r²SCAN+U, at 300 K with vibrations predicts that elpasolite-type K2LiFeF6 in No. 225 has a mean atomic volume at T = 300 K including lattice vibrations from r2SCAN with a Hubbard U correction of 13.19 Å³ per atom.